First-principles data

Task: estimate the r2SCAN result for Ba2CaAu2 (space group P4/mbm).
Answer: states at the Fermi level per eV per atom of its element (Ba 5d) 0.86, states at the Fermi level per eV per atom of its element (Ca 3d) 0.56 and states at the Fermi level per eV per atom of its element (Au 5d) 0.037

Task: estimate the r2SCAN result for Y2Ti2GeSi (space group P4mm).
Answer: states at the Fermi level per eV per atom of its element (Y 4d) 0.34, states at the Fermi level per eV per atom of its element (Ti 3d) 0.44, states at the Fermi level per eV per atom of its element (Ge 4s) 0.003, states at the Fermi level per eV per atom of its element (Ge 4p) 0.054 and states at the Fermi level per eV per atom of its element (Si 3p) 0.059

Task: estimate the r2SCAN result for tetragonal Li2La2Rh4B (space group I4/mmm, no. 139).
Answer: states at the Fermi level per eV per atom of its element (La 5d) 0.16, states at the Fermi level per eV per atom of its element (La 4f) 0.031, states at the Fermi level per eV per atom of its element (Rh 4d) 0.17 and states at the Fermi level per eV per atom of its element (B 2p) 0.20

Q: What does r2SCAN give for tetragonal Ba2SrPt2 (space group P4/mbm, no. 127)?
A: The states at the Fermi level per eV per atom of its element (Ba 5d) is 0.31, the states at the Fermi level per eV per atom of its element (Sr 4d) is 0.29 and the states at the Fermi level per eV per atom of its element (Pt 5d) is 0.060.

Task: estimate the r2SCAN result for tetragonal La5PdGa4 (space group P4/mmm, no. 123).
Answer: states at the Fermi level per eV per atom of its element (La 5d) 0.48, states at the Fermi level per eV per atom of its element (La 4f) 0.074, states at the Fermi level per eV per atom of its element (Pd 4d) 0.11, states at the Fermi level per eV per atom of its element (Ga 4s) 0.035 and states at the Fermi level per eV per atom of its element (Ga 4p) 0.28

Q: What does r2SCAN give for BaMo2H8 (space group Cm)?
A: The states at the Fermi level per eV per atom of its element (Ba 5d) is 0.016, the states at the Fermi level per eV per atom of its element (Mo 4d) is 0.079 and the states at the Fermi level per eV per atom of its element (H 1s) is 0.004.

Q: What does r2SCAN give for tetragonal MgNiBi (space group P4/nmm, no. 129)?
A: The states at the Fermi level per eV per atom of its element (Ni 3d) is 0.69, the states at the Fermi level per eV per atom of its element (Bi 6s) is 0.019 and the states at the Fermi level per eV per atom of its element (Bi 6p) is 0.52.

Q: What does r2SCAN give for Ba2Pt6InGe (space group C2/m)?
A: The states at the Fermi level per eV per atom of its element (Ba 5d) is 0.15, the states at the Fermi level per eV per atom of its element (Pt 5d) is 0.23, the states at the Fermi level per eV per atom of its element (In 5s) is 0.071, the states at the Fermi level per eV per atom of its element (In 5p) is 0.31, the states at the Fermi level per eV per atom of its element (Ge 4s) is 0.053 and the states at the Fermi level per eV per atom of its element (Ge 4p) is 0.33.

Q: What does r²SCAN+U give for rhombohedral PbFe(BO3)2 (space group R-3, no. 148)?
A: The states at the Fermi level per eV per atom of its element (Pb 6s) is 0.18, the states at the Fermi level per eV per atom of its element (Pb 6p) is 0.001, the states at the Fermi level per eV per atom of its element (Fe 3d) is 0.014, the states at the Fermi level per eV per atom of its element (B 2p) is 0.004 and the states at the Fermi level per eV per atom of its element (O 2p) is 0.059.

Task: estimate the r2SCAN result for orthorhombic CrNiRh (space group Imm2, no. 44).
Answer: states at the Fermi level per eV per atom of its element (Cr 3d) 0.84, states at the Fermi level per eV per atom of its element (Ni 3d) 0.86 and states at the Fermi level per eV per atom of its element (Rh 4d) 0.71

Q: What does r2SCAN give for monoclinic Mg2AgAuGa (space group P21/m, no. 11)?
A: The states at the Fermi level per eV per atom of its element (Ag 4d) is 0.033, the states at the Fermi level per eV per atom of its element (Au 5d) is 0.061, the states at the Fermi level per eV per atom of its element (Ga 4s) is 0.060 and the states at the Fermi level per eV per atom of its element (Ga 4p) is 0.43.

Task: estimate the r2SCAN result for CaRh4B (space group P6/mmm).
Answer: states at the Fermi level per eV per atom of its element (Ca 3d) 0.17, states at the Fermi level per eV per atom of its element (Rh 4d) 1.16 and states at the Fermi level per eV per atom of its element (B 2p) 0.19

Task: estimate the r2SCAN result for tetragonal Ti3Fe2Co (space group P4/mmm, no. 123).
Answer: states at the Fermi level per eV per atom of its element (Ti 3d) 0.36, states at the Fermi level per eV per atom of its element (Fe 3d) 0.45 and states at the Fermi level per eV per atom of its element (Co 3d) 0.21

Q: What does r2SCAN give for monoclinic Co2Te5 (space group C2/c, no. 15)?
A: The states at the Fermi level per eV per atom of its element (Co 3d) is 0.43, the states at the Fermi level per eV per atom of its element (Te 5s) is 0.022 and the states at the Fermi level per eV per atom of its element (Te 5p) is 0.29.

Q: What does r2SCAN give for Ba3SrRh2O9 (space group P-3m1)?
A: The states at the Fermi level per eV per atom of its element (Ba 5d) is 0.041, the states at the Fermi level per eV per atom of its element (Sr 4d) is 0.030, the states at the Fermi level per eV per atom of its element (Rh 4d) is 0.78 and the states at the Fermi level per eV per atom of its element (O 2p) is 0.17.

Task: estimate the r2SCAN result for Sr2Ag3Al5 (space group Ibam).
Answer: states at the Fermi level per eV per atom of its element (Sr 4d) 0.50, states at the Fermi level per eV per atom of its element (Ag 4d) 0.065 and states at the Fermi level per eV per atom of its element (Al 3p) 0.48